DFT (PBEsol) gives Ga₅P₄As [I4̄m2] (remark: doubtful) a CBM effective mass of 0.29 mₑ.
LMBJ predicts that BaAl₂S₂Se₂ [Cccm] has a CBM effective mass of 0.64 mₑ.
r2SCAN+D3(BJ) predicts that a 2D sheet of ZrSHCl [R3m] (2-layer stack) has a CBM effective mass of 3.76 mₑ.
MS1 gives FrPbBi [Imm2] a CBM effective mass of 0.22 mₑ.